Li2SrNbF8 [I-4] was studied in r²SCAN, where its E_above_hull equals 6 meV/atom, its cohesive energy of the solid equals 5.04 eV/atom and its mass density equals 4.00 g/cm³.